Simulation summary

tetragonal ZrPd5In in P4/mmm / DFT (r2SCAN) / density 10.08 g/cm³ / mean distance to the nearest neighbour 2.735 Å / lattice constant a 4.013 Å / lattice constant c 7.549 Å / mean distance from the In site to its 8 nearest neighbours 2.709 Å
hexagonal SiGe in P6_3mc / MACE-MPA-0 (machine-learned potential) / elastic constant C44 39.23 GPa / Poisson's ratio (Hill average) 0.257 / Vickers hardness (empirical estimate) 6.630 GPa / longitudinal speed of sound in a polycrystal 5.908 km/s / transverse speed of sound in a polycrystal 3.381 km/s / elastic Debye temperature 400.5 K
orthorhombic MoRu5 in Cmmm / DFT (r2SCAN) / density of states within about 0.2 eV of the Fermi level 1.069 states/eV per atom
CrRh2 in Cm / MACE-MPA-0 (machine-learned potential) / lowest optical phonon at the zone centre (negative if imaginary) 87.18 cm⁻¹
orthorhombic TiMnCoPt in Pmmm / DFT (r2SCAN) (remark: doubtful: it relaxed to a cell whose proportions differ from the given one's by over 8%) / formation energy -0.6 eV/atom
cubic InSnBi in P-43m / DFT-PBEsol (remark: doubtful) / density of states within about 0.4 eV of the Fermi level 0.557 states/eV per atom
tetragonal ZrTa7 in P4/mmm / GAM / volume 19 Å³/atom
monoclinic Ca2TaN3 in C2/m / TASK / computed band gap 1.8 eV